Calculated properties

LiY2RuO6 (space group C2/m) by r2SCANh => net moment 0.30 μB per atom
LuMnAl (space group Imma) by r²SCAN => net moment 0.00 μB per atom
Ni5Cu (space group P4/mmm) by LDA => net moment 0.44 μB per atom
MnIrCoSn (space group F-43m), ε_[110] = -1%, uniaxial by PBEsol => net moment 1.25 μB per atom
CrPt9Cu2 (space group P4/mmm) by HSE06 => net moment 0.37 μB per atom
ScMnGe (space group P-62m) by PBEsol => net moment 0.68 μB per atom
Mn3Pt (space group P-4m2), ε_[100] = -0.8%, uniaxial by r²SCAN => net moment 0.00 μB per atom
CoIr2Pd3 (space group R32), constrained to the CoNi2Pd3 lattice by HSE06 => net moment 1.03 μB per atom